DFT results

* Sc2Hf3Ti7N12 (P4/mmm): r2SCAN, for the best-conducting or the mean polarisation lowest plasmon energy (best-conducting or mean polarization) 2.57 eV
* BiCuTe3 (R3m): DFT-PBE magnetic moment per atom 0.00 μB/atom
* NbS2Cl2 (C2/m, #12): r2SCAN, averaged at 300 K ⟨mh*⟩ 3.12 mₑ
* Rh2Ru4Ta3B6 (P1, #1): DFT-r2SCAN majority-minus-minority spin polarisation of the current 0.0 %, smallest unscreened plasma frequency for any polarisation direction 1.32 eV, maximum directional plasma frequency ωp,max 1.83 eV, resistivity × mean free path (ρλ) 31.3 10⁻¹⁶ Ω m², best-axis resistivity scaling figure of merit ρ0 × λ 25.4 10⁻¹⁶ Ω m², resistivity times electron mean free path along the axis where the product is largest 42.7 10⁻¹⁶ Ω m²
* GaFe3H (Pm-3m, #221): PBE, from the Fermi surface mean free-carrier plasma frequency ωpl 3.52 eV
* α-Ti4Bi2O11: DFT-r2SCAN electronic part of the relative permittivity at the r²SCAN level 5.92
* LiNa2BN2 (I4/mmm, #139): DFT-HSE06 calculated Eg^dir 3.21 eV, volumetric mass density 1.90 g cm⁻³, signed distance to the hull of all other phases (positive above) 116 meV/atom
* Ru2ScSi2 (I4/mmm, #139): DFT-r2SCAN volumetric mass density 6.43 g cm⁻³, atomization energy per atom 6.03 eV/atom, density of states at the Fermi energy 0.49 per eV per atom
* TlMg2 (P-62m, #189): DFT-PBEsol clean-limit coherence length 1236 nm, product λ⟨ω²⟩ of EPC constant and mean square phonon frequency 97 meV², intrinsic London penetration depth 43 nm, electron-phonon-coupling-weighted log-average phonon energy 8.2 meV
* HgCa3Ge (P4/nmm, #129): DFT-r2SCAN majority-minus-minority spin polarisation of the current -4 %, smallest unscreened plasma frequency for any polarisation direction 2.27 eV, maximum directional plasma frequency ωp,max 3.90 eV, resistivity × mean free path (ρλ) 22.9 10⁻¹⁶ Ω m², best-axis resistivity scaling figure of merit ρ0 × λ 18.8 10⁻¹⁶ Ω m², resistivity times electron mean free path along the axis where the product is largest 39.9 10⁻¹⁶ Ω m²
* TlAcTe2 (P4/mmm): r2SCAN+rVV10 volume per atom 34.5 Å^3/atom
* InY3C (Pm-3m, #221): r2SCAN+rVV10 spectrally averaged (400–700 nm) volume-normalised absorption of a small nanosphere in water 11.4 μm² per μm³